First-principles data

Sc<sub>2</sub>TeSeCl<sub>2</sub> (C2/c) by HSE06+D3 => energy of mixing from ScSeCl and ScTeCl in the Pmmn structure 8.863 meV/atom